Computed values

HSE06 on r2SCAN geometries run on cubic Si in Fd-3m, substitutional Pd on the Si site at a perfect 60° dislocation, Burgers vector 1/2⟨110⟩, line along ⟨110⟩, glide plane (111), core structure: glide set, with a 5/7 ring and its core atoms paired along the line, one defect per 15.4 Å of line (remark: the same calculation in r2SCAN missed its lab check) finished: segregation energy to the dislocation with EF at VBM + 0.23 eV, sign chosen so that positive means attraction = 2.01 eV, segregation energy to the dislocation with EF at VBM + 0.73 eV, sign chosen so that positive means attraction = 2.14 eV
DFT (r2SCAN) run on cubic GaAs in F-43m, N substituting for As at the As core of a 30° Shockley partial, Burgers vector 1/6⟨112⟩, line along ⟨110⟩, glide plane (111), core structure: glide set, with its core atoms paired along the line, one defect per 16.0 Å of line (remark: this method missed its lab check in Si; includes the potential of a charged line, which depends on the cell) finished: segregation energy to the dislocation with EF at VBM + 0.1 eV, sign chosen so that positive means attraction = 0.63 eV, segregation energy to the dislocation with EF at VBM + 0.65 eV, sign chosen so that positive means attraction = 1.10 eV
DFT (r2SCAN) run on cubic InP in F-43m, Ni_In at the P-core Lomer edge dislocation, Burgers vector 1/2⟨110⟩, line along ⟨110⟩, glide plane (001), core structure: 5/7 ring, one defect per 16.7 Å of line (remark: this method missed its lab check in Si; the crystal between the cell's cores is strongly sheared) finished: binding energy to the dislocation in charge state 0 (positive = attractive) = 0.81 eV
dielectric-dependent r2SCAN hybrid on r2SCAN geometries run on ZnO in P63mc, Cu on Zn's site at the threading screw (c-type) dislocation, Burgers vector [0001], line along [0001], lowest core structure found, one defect per 10.4 Å of line (remark: the same calculation in r2SCAN missed its lab check in Si) finished: binding energy to the dislocation in charge state 0 (positive = attractive) = 1.19 eV
HSE06 on r2SCAN geometries run on Ge in Fd-3m, interstitial N at the perfect screw dislocation, Burgers vector 1/2⟨110⟩, line along ⟨110⟩, core structure: glide set, reconstructed with a double period, one defect per 16.1 Å of line (remark: the same calculation in r2SCAN missed its lab check in Si; an electronic state is unsure) finished: binding energy to the dislocation in charge state -1 (positive = attractive) = 2.02 eV
dielectric-dependent r2SCAN hybrid on r2SCAN geometries run on cubic C in Fd-3m, C vacancy at the 30° Shockley partial dislocation, Burgers vector 1/6⟨112⟩, line along ⟨110⟩, glide plane (111), core structure: glide set, with its core atoms paired along the line, one defect per 10.1 Å of line (remark: the same calculation in r2SCAN missed its lab check in Si) finished: binding energy to the dislocation in charge state -1 (positive = attractive) = 2.22 eV
DFT (r2SCAN) run on GaN in P63mc, Ga vacancy at the perfect basal screw dislocation, Burgers vector 1/3⟨11-20⟩, line along ⟨11-20⟩, core structure: shuffle set, in the middle of a six-membered ring, one defect per 12.7 Å of line (remark: this method missed its lab check in Si; the core shifts or is rebuilt, so it depends on the defects' spacing) finished: defect–dislocation binding energy at midgap EF, q = 0 at the core and q = -1 in the bulk, positive for attraction = 2.99 eV, binding energy to the dislocation in charge state +3 (positive = attractive) = 4.56 eV, binding energy to the dislocation in charge state +1 (positive = attractive) = 3.63 eV, binding energy to the dislocation in charge state 0 (positive = attractive) = 3.19 eV, binding energy to the dislocation in charge state -1 (positive = attractive) = 2.78 eV, binding energy to the dislocation in charge state -2 (positive = attractive) = 2.36 eV
HSE06 on r2SCAN geometries run on hexagonal SiC in P63mc, copper on the silicon sublattice at a threading edge dislocation with b = 1/3⟨11-20⟩, 4H crystal, dislocation running along [0001], b = 1/3⟨11-20⟩, plane of glide (1-100), energetically preferred core of those found, line coverage of one defect per 10.1 Å (remark: the same calculation in r2SCAN missed its lab check in Si; may not be converged with the cell's size; a better reconstructed core would probably bind less) finished: binding energy to the dislocation in charge state -1 (positive = attractive) = 3.05 eV, binding energy to the dislocation in charge state 0 (positive = attractive) = 2.97 eV
DFT (r2SCAN) run on cubic GaP in F-43m, H interstitial at the P-core Lomer dislocation, Burgers vector 1/2⟨110⟩, line along ⟨110⟩, glide plane (001), core structure: 5/7 ring, one defect per 15.4 Å of line (remark: this method missed its lab check in Si; may be much too strong, as the cell's other dislocations add to the shear; includes the potential of a charged line, which depends on the cell; the crystal between the cell's cores is strongly sheared) finished: segregation energy to the dislocation with EF at VBM + 0.34 eV, sign chosen so that positive means attraction = 0.47 eV, segregation energy to the dislocation with EF at VBM + 1.14 eV, sign chosen so that positive means attraction = 1.51 eV
RPBE on PBEsol geometries run on cubic Nb in Im-3m, indium replacing niobium at the pure screw (1/2)⟨111⟩ dislocation, Burgers vector b = 1/2⟨111⟩, ξ = ⟨111⟩, linear defect density of 1 per 8.5 Å (remark: the same calculation in r2SCAN missed its lab check in other metals; only the best place tried, as it's hardly bound or is repelled) finished: defect–dislocation interaction energy, with attraction counted as positive = -0.07 eV
DFT (PBEsol) run on cubic W in Im-3m, Ir replacing W at a ⟨100⟩ dislocation of edge character, ⟨100⟩(011) slip system, dislocation line along ⟨011⟩, one defect every 8.9 Å along the dislocation (remark: the same calculation in r2SCAN missed its lab check) finished: defect–dislocation interaction energy, with attraction counted as positive = 1.93 eV
DFT (r2SCAN) run on cubic ZnSe in F-43m, Cu interstitial at the Zn-core 30° Shockley partial dislocation, Burgers vector 1/6⟨112⟩, line along ⟨110⟩, glide plane (111), core structure: glide set, unreconstructed, one defect per 16.0 Å of line (remark: this method missed its lab check in Si; includes the potential of a charged line, which depends on the cell) finished: segregation energy to the dislocation with EF at VBM + 0.57 eV, sign chosen so that positive means attraction = -0.05 eV, segregation energy to the dislocation with EF at VBM + 1.56 eV, sign chosen so that positive means attraction = 0.89 eV
HSE06 on r2SCAN geometries run on AlN in P63mc, O on N's site at the threading edge (a-type) dislocation, Burgers vector 1/3⟨11-20⟩, line along [0001], glide plane (1-100), core structure: 4 ring, one defect per 10.0 Å of line (remark: the same calculation in r2SCAN missed its lab check in Si; the clean core has a lower form, which was corrected for) finished: segregation energy to the dislocation with EF at VBM + 0.5 eV, sign chosen so that positive means attraction = 1.33 eV, segregation energy to the dislocation with EF at VBM + 3.72 eV, sign chosen so that positive means attraction = 2.07 eV
DFT (PBEsol) run on cubic Cu in Fm-3m, Ni_Cu at the 60° 1/2⟨110⟩ dislocation, dislocation with b = 1/2⟨110⟩ lying along ⟨110⟩ in the (111) slip plane, defect–image distance 7.6 Å along the line (remark: the same calculation in r2SCAN missed its lab check) finished: defect–dislocation interaction energy, with attraction counted as positive = 0.04 eV
HSE06 on r2SCAN geometries run on cubic BAs in F-43m, Cd_B at the As core of the 30° Shockley partial dislocation, Burgers vector 1/6⟨112⟩, line along ⟨110⟩, glide plane (111), core structure: glide set, with its core atoms paired along the line, one defect per 13.5 Å of line (remark: the same calculation in r2SCAN missed its lab check in Si; includes the potential of a charged line, which depends on the cell) finished: binding energy to the dislocation in charge state -1 (positive = attractive) = 1.64 eV
dielectric-dependent r2SCAN hybrid on r2SCAN geometries run on cubic AlAs in F-43m, Mn_Al at the As core of the 30° Shockley partial dislocation, Burgers vector 1/6⟨112⟩, line along ⟨110⟩, glide plane (111), core structure: glide set, with its core atoms paired along the line, one defect per 16.1 Å of line (remark: the same calculation in r2SCAN missed its lab check in Si; includes the potential of a charged line, which depends on the cell) finished: binding energy to the dislocation in charge state -1 (positive = attractive) = 0.57 eV
RPBE on PBEsol geometries run on cubic Ag in Fm-3m, substitutional Sn on the Ag site at the 1/2⟨110⟩ edge dislocation, dislocation with b = 1/2⟨110⟩ lying along ⟨112⟩ in the (111) slip plane, defect–image distance 9.9 Å along the line (remark: the same calculation in r2SCAN missed its lab check) finished: defect–dislocation interaction energy, with attraction counted as positive = 0.14 eV